{"compound": "Si", "system": "V_Si–Sn_Si complex, total magnetic moment 1 μB for q = +1 and 2 μB for q = 0", "method": "hybrid DFT (HSE06)", "remark": "it has rearranged away from the named sites; the spin is unsure", "transition level above valence band (+1/0) [eV]": 0.20, "transition level below conduction band (+1/0) [eV]": 0.94}
{"compound": "Sb4Ta5", "space_group": "I4/m, No. 87", "system": "cell and coordinates from the r²SCAN meta-GGA", "method": "DFT (PBEsol)", "ballistic conductance per area (across the (001) plane) [×10¹⁵ S/m²]": 0.345, "ballistic conductance per area (across the (100) plane) [×10¹⁵ S/m²]": 0.294, "ballistic conductance per area (across the (110) plane) [×10¹⁵ S/m²]": 0.269, "ballistic conductance per area (across the (101) plane) [×10¹⁵ S/m²]": 0.338, "ballistic conductance per area (across the (111) plane) [×10¹⁵ S/m²]": 0.333}
{"compound": "gaseous Al(CH2tBu)Cl2", "system": "name: dichloro(neopentyl)aluminium", "method": "ωB97M-V//ωB97X-D3(BJ)", "C 2p share of the orbital emptied by vertical ionization [%]": 64, "Cl 3p share of the orbital emptied by vertical ionization [%]": 19, "H 1s share of the orbital emptied by vertical ionization [%]": 6, "Al 3s share of the orbital emptied by vertical ionization [%]": 4, "root-mean-square radius of the orbital emptied by vertical ionization [Å]": 2.1}
{"compound": "non-crystalline InGaZnO4", "system": "O atom (bonded to 3 In; 3.59 Å from the defect) at an O vacancy (charge +2; the missing O was bonded to 2 In, 1 Ga and 1 Zn; nearest metals In at 2.3 Å, In at 2.3 Å, Zn at 2.5 Å, Ga at 2.9 Å and Ga at 3.2 Å)", "method": "LAK on r2SCAN geometries", "remark": "such values missed their lab check; a learned potential made the glass", "quadrupole coupling C_Q of ¹⁷O [MHz]": 4.98}
{"compound": "HCN adsorbed on the ScSi (010) face terminated by scandium and silicon (c axis shortest, b axis longest)", "method": "rev-vdW-DF2", "shortest bond from adsorbate C to surface Sc [Å]": 2.22, "shortest bond from adsorbate N to surface Sc [Å]": 2.10, "C-H bond length within the adsorbate [Å]": 1.11, "C-N bond length within the adsorbate [Å]": 1.26}
{"compound": "interstitial hydrogen in amorphous indium gallium zinc oxide (In:Ga:Zn = 1:3:2)", "system": "defect charge -1, hydroxyl bridging Zn and In via its O, with bonds of 1.93 and 2.13 Å respectively, H to next O 1.78 Å", "method": "DFT (r2SCAN)", "remark": "a learned potential made the glass; this method's wavenumbers just missed their lab check", "harmonic O-H stretch wavenumber [cm-1]": 3440, "O-H bond length [Å]": 0.979, "Bader charge of H [e]": 0.61}
{"compound": "SiCl3CH3 adsorbed on the Si-terminated Mo3Si(110) surface", "method": "detailed balance with unit sticking on optB88-vdW//rev-vdW-DF2", "remark": "the same calculation in rev-vdW-DF2 missed its lab check on binding energies", "log10 of the desorption rate constant in s⁻¹ (200 °C)": 10.6, "log10 of the desorption rate constant in s⁻¹ (300 °C)": 11.5, "log10 of the desorption rate constant in s⁻¹ (400 °C)": 12.1}
{"compound": "a-C:H with 36 at.% H (modeled as C96H54)", "system": "one HCl molecule, at one supercell's bottleneck, with a closest H–H contact of 2.07 Å and its centre 1.69 Å from the nearest atom of the empty host", "method": "PBE0-D3(BJ) on r2SCAN+rVV10 geometries", "remark": "not checked against measurements; the glass is a bond-switching model; for the intact gas, which may also react with the glass", "barrier to permeation (highest point of the easiest path through the glass, relative to the free gas) [eV]": 1.77, "barrier to diffusion (highest point of the easiest path through the glass, relative to the lowest site) [eV]": 2.34}
{"compound": "O-covered TiN(111) (1 ML O in the sites the next N layer would occupy), 1/3 of the O carrying H", "system": "reaction O-H* + MoOF4 → O-MoOF3* + HF, in-plane cell area 0.93 nm²", "method": "r2SCAN+rVV10", "Bader charge of the reacting H atom at the transition state [e]": 0.69, "Bader charge of the reacting Mo atom at the transition state [e]": 2.78, "Bader charge of the reacting F atom at the transition state [e]": -0.73}
{"compound": "α-cristobalite SiO2(101) slab bearing 4.9 single silanols (≡Si-OH) per square nanometer of surface", "system": "band of the Mo-O stretch of OH bonded to Mo (one mode per cell) at the reacting site after the step O-MoCl4* + H2O + H2O → O-MoCl3(OH)* + HCl + H2O (earlier: MoCl5 binds at O-H and loses Cl as HCl), 1.6 nm² per periodic cell", "method": "DFT (PBEsol)", "remark": "not checked against measurements; the product may have lower forms", "infrared intensity (per cell, field normal to the surface) [km/mol]": 3.1}
{"compound": "hydroxylated (0001) surface of α-Al2O3 at a bridging OH coverage of 15.3 nm⁻²", "system": "band of the O-H stretch of OH bonded to two Al (5 modes per cell) at the reacting site after the step O-H* + HfI4 → O-HfI3* + HI, 1.4 nm² per periodic cell", "method": "rev-vdW-DF2", "remark": "such values missed their lab check in r2SCAN+rVV10; the product may have lower forms", "harmonic wavenumber (intensity-weighted mean) [cm-1]": 3611}
{"compound": "pristine Mo(110)", "system": "inhibitor layer of butyltrihydroxysilane (bound by Si(nBu)(OH)3 → SiC4H11O3* + ½ H2), in-plane cell area 1.54 nm²", "method": "r2SCAN+rVV10", "remark": "this method missed its lab check on layers' densities and losses; its electronic state is in doubt", "reaction energy per added molecule (from 4.6 to 5.2 per nm²) [eV]": -1.60, "reaction energy per added molecule (from 5.2 to 5.9 per nm²) [eV]": -0.69}
{"compound": "(O2)_i in amorphous In–Ga–Zn–O (In:Ga:Zn = 1:1:2)", "system": "at a site beside a void where it rests at charge 0 as a triplet O2 molecule, with O bonded to no metal, and O bonded to Zn at 2.36 Å, Zn at 2.44 Å, Fermi level at the conduction band minimum, against O2 gas", "method": "DFT (r2SCAN)", "remark": "a learned potential made the glass; not checked against measurements, and a related check on crystals missed; without dispersion; one site in one model", "formation energy (charge 0) [eV]": 1.28, "formation energy (charge -1) [eV]": 0.90, "formation energy (charge -2) [eV]": 0.39}
{"compound": "pristine RuAl (110) facet", "system": "S atom (bonded to 2 C, and to Ru and Al of the surface) of intact adsorbed thiophene, adsorbate coverage of 1.00 per nm²", "method": "r2SCAN on r2SCAN+rVV10 geometries", "remark": "at best metastable, as a reacted form is lower", "Bader charge of S (ground state) [e]": -0.18, "Bader charge of S (with the core hole, counting its charge) [e]": -0.26, "adsorbate's gain of Bader electrons with the core hole (which overstates the charge transfer)": 0.89}
{"compound": "gaseous [NiBr2]2", "method": "r2SCAN-D4//PBE0-D3(BJ)", "remark": "a ground state's spin is unsure", "energy of the quintet relative to the singlet [kJ/mol]": 3.4}
{"compound": "the intermediate in the aqueous cleavage of the Si-Si bond of SiH(SiH3)(OH)-SiH3 (a cluster model of silicon) by acid hydrolysis with H3O⁺", "system": "3 further explicit waters, etchant at 1 mol/L, associative path; at this point: adduct", "method": "B3LYP-D4/C-PCM", "remark": "a structure keeps a stray imaginary mode", "Si-Si distance (bond to the leaving group) [Å]": 2.346}
{"compound": "In segregated at the Σ9 (221)[1-10] symmetric tilt grain boundary in fcc Cu", "system": "one impurity atom per 0.77 nm²", "method": "DFT (PBEsol)", "remark": "only its sign in r2SCAN was checked against measurements", "Rice-Wang change in the work of separation per solute atom (negative if embrittling) (solute at its most stable site on either fracture surface) [eV]": -0.90}
{"compound": "aminated monoclinic HfO2(001), with 3.8 bridging NH2 and 3.8 bridging OH per nm²", "system": "reaction N-H* + SiMe3(NMe2) → N-SiMe3* + HNMe2 (first ligand exchange), in-plane supercell area 1.06 nm²", "method": "r2SCAN+rVV10", "remark": "this method missed its lab check on barriers", "activation barrier (from the adsorbed state) [eV]": 1.54, "transition-state energy (relative to the separated reactants) [eV]": 0.82, "reverse barrier (from the adsorbed products) [eV]": 1.49, "overall barrier (largest rise from any state to a later one, desorption included) [eV]": 1.54}
{"compound": "GaF3(01-12) with one added GaF3 unit", "system": "reaction Ga(acac)* + 2 F* → GaF2(acac)(g) at the added Ga atom (originally bonded to 6 F), 2.01 nm² cell", "method": "rev-vdW-DF2//r2SCAN+rVV10", "remark": "not checked against measurements", "desorption energy of the etch product [eV]": 1.93}
{"compound": "hydroxylated hexagonal La2O3(0001), with 10.0 OH per nm²", "system": "reaction O-H* + HfCl4 → O-HfCl3* + HCl, 1.20 nm² cell, gas at 10 Pa", "method": "transition-state theory on HSE06-D3(BJ)//r2SCAN+rVV10", "remark": "r2SCAN+rVV10 missed its lab check on sticking probabilities; a higher saddle may lie on the way; includes a rearrangement of the surface; other bonds change too; the saddle may be that of another motion; the slab has a lower form; the surface has many forms, and lower ones may exist; with estimated vibrations", "log10 of the net rate per site in s⁻¹, ignoring competing reactions (150 °C)": -4.2, "log10 of the net rate per site in s⁻¹, ignoring competing reactions (250 °C)": -0.9, "log10 of the net rate per site in s⁻¹, ignoring competing reactions (350 °C)": 1.3, "log10 of the net rate per site in s⁻¹, ignoring competing reactions (450 °C)": 2.9}
{"compound": "the aqueous cleavage of the Hf-O bond of Hf(OH)3-OHf(OH)3 (a cluster model of HfO2) by HO2⁻ (keeping its O-O bond)", "system": "3 further explicit waters, etchant at 1 mol/L, a path on which the metal first binds the new group", "method": "B3LYP-D4/C-PCM", "remark": "this method missed its lab check; the metal has fewer neighbors than in many solids, so may react far more easily than its film; the metal may hold too few waters; ωB97M-V's barriers on metals are below measured ones; forms with a further bridge, which can be much lower, were left out", "Gibbs energy rise at 25 °C (between the two points that set ωB97M-V's barrier) [kJ/mol]": 48.9}
{"compound": "gaseous Ir(CO)(NH3)", "system": "name: ammine(carbonyl)iridium", "method": "r2SCAN-D4//ωB97X-D3(BJ)", "remark": "not checked against measurements; includes a large, rough spin-orbit shift", "vertical electron affinity [eV]": 0.45, "adiabatic electron affinity [eV]": 0.61, "anion vertical detachment energy [eV]": 0.62}
{"compound": "wurtzite Al0.67Sc0.33N with Mg on 8.33% of the cation sites and Hf on 8.33% of the cation sites", "system": "stress-free, one quasi-random Al24Sc16Hf4Mg4N48 cell", "method": "hybrid DFT (HSE06)", "static permittivity perpendicular to c (at fixed strain)": 9.60, "static permittivity along c (at fixed strain)": 15.60}
{"compound": "an isolated pair of neutral Ni and Ga atoms", "system": "lowest electronic state found, spin-unrestricted", "method": "scalar-relativistic r2SCAN", "net number of unpaired spins (1.3 Å apart)": 1, "net number of unpaired spins (1.4 Å apart)": 1, "net number of unpaired spins (1.5 Å apart)": 1, "net number of unpaired spins (1.6 Å apart)": 1, "net number of unpaired spins (1.8 Å apart)": 1, "net number of unpaired spins (2 Å apart)": 1}
{"compound": "GaEt3 adsorbed on bare Ir(111)", "system": "coverage 0.98 per nm², reacted: split into GaC2H5 (on Ir) and 2 × C2H5 (on Ir), 2 Ga-C bonds opened", "method": "r2SCAN+rVV10", "shortest bond from adsorbate Ga to surface Ir [Å]": 2.48, "shortest bond from adsorbate C to surface Ir [Å]": 2.12}
{"compound": "organosilicate glass (SiCOH) with two methyl groups to three Si (modelled as Si27C18O45H54)", "system": "one Ar atom, at one cell's bottleneck, centred 1.54 Å from the nearest atom of the undisturbed glass, closest contact Ar to H 2.60 Å", "method": "transition-state theory on r2SCAN+rVV10", "remark": "not checked against measurements; the glass is a bond-switching model; uncertain by an order of magnitude or more; a real film may be far more permeable", "log10 of the permeability in mol/(m s Pa) (that cell's, dilute gas, 25 °C)": -18.6, "log10 of the permeability in mol/(m s Pa) (that cell's, dilute gas, 200 °C)": -16.7, "log10 of the permeability in mol/(m s Pa) (that cell's, dilute gas, 400 °C)": -15.7}
{"compound": "Si0.5Ge0.5 (001) 2x1, clean, fully strained to Si, in-plane strain −2.0%", "system": "reaction SiH4(g) → SiH3* + H* (dissociative adsorption) at the two atoms of one dimer (bare Ge and bare Ge), in-plane supercell area 2.36 nm²", "method": "r2SCAN+rVV10", "remark": "not checked against measurements; one random arrangement of the alloy", "adsorption energy before reaction (negative if bound) [eV]": -0.34, "reaction energy (from the separated reactants to the product) [eV]": -1.53}
{"compound": "the gas-phase dissociative electron attachment e⁻ + AuF3 → AuF2⁻ + F", "method": "r2SCAN-D4//ωB97X-D3(BJ)", "remark": "not checked against measurements", "thermochemical threshold energy at 0 K [eV]": -2.01}
{"compound": "gas-phase dissociative electron attachment e⁻ + AlCl2(OPh) → AlCl2 + OPh⁻", "method": "r2SCAN-D4//ωB97X-D3(BJ)", "remark": "not checked against measurements", "thermochemical threshold energy at 0 K [eV]": 1.68}
{"compound": "gaseous GeF4(PMe3)⁺", "system": "doublet, in loosely held pieces, cation of: tetrafluoro(trimethylphosphine)germanium", "method": "ωB97X-D3(BJ)", "zero-point energy [eV]": 3.365}
{"compound": "the reaction cyclo[CCH(O)CHCHCHCH]* + O* → cyclo[CCCH(O)CHCHCH]* + OH* on Ru(10-11)", "method": "harmonic transition-state theory on r2SCAN+rVV10//rev-vdW-DF2", "remark": "the same calculation in rev-vdW-DF2 missed its lab check on barriers", "log10 of the forward rate constant in s⁻¹ (200 °C, per site at unit coverages)": -3.3, "log10 of the forward rate constant in s⁻¹ (300 °C, per site at unit coverages)": -0.5, "log10 of the forward rate constant in s⁻¹ (400 °C, per site at unit coverages)": 1.5, "log10 of the backward rate constant in s⁻¹ (300 °C, per site at unit coverages)": 3.6}
{"compound": "an interstitial O2 molecule in amorphous In-Ga-Zn oxide (In:Ga:Zn = 1:1:4)", "system": "at a site beside a void where it rests at charge 0 as a triplet O2 molecule, with O bonded to Zn at 2.48 Å, and O bonded to no metal", "method": "HISS", "remark": "a learned potential made the glass; not checked against measurements, and a related check on crystals missed; one site in one model", "effective correlation energy U [eV]": 0.07}